Computed values

Q: What does ωB97X-D3(BJ) give for the transition structure of the gas-phase Al(CH3)3 + Si(OCH3)(OSiH3)3 → Al(OSi(OSiH3)3)(CH3)2 + C2H6 reaction (singlet path; second reactant: a molecular model of a methoxy group; surface modeled: silica)?
A: The C···C distance (forming bond) is 2.42 angstrom and the MBO(C–C) for the bond being formed is 0.40.